Calculated properties

a shorted capacitor of wurtzite Al0.67Sc0.33N (0001) between Al(111) electrodes (8 cation planes thick, ordered alloy with zigzag chains of the rarer cation, fcc Al strained to fit the film, abrupt single-domain model, polarized from bottom to top, with one N vacancy in the layer of cation plane 5 from the bottom, one per 55 Å², neutral cell) was studied in r2SCAN+rVV10 (remark: not checked against measurements; an electrode reconstructed), where its distance from the emptied site to the nearest Sc (after relaxation) equals 2.10 Å, its distance from the emptied site to the nearest N (after relaxation) equals 2.93 Å and its distance from the emptied site to the nearest Al (after relaxation) equals 1.89 Å.
Within r2SCAN on HSE06 geometries, N substituting for O in zircon (ZrSiO<sub>4</sub>) (charge +3, spin 1, about C1 symmetry, nucleus: Zr with 8 O at 2.02 to 2.71 Å, 3.68 Å from the atom with the most spin) (remark: this charge is never the stable one; a lower, rearranged state exists; the isotropic part is numerically unsure by about 3 MHz; the isotropic part lacks core polarization; in a test radical the isotropic part was over 25% off the all-electron value) is found to have an isotropic ⁹¹Zr hyperfine coupling a of -1.07 MHz.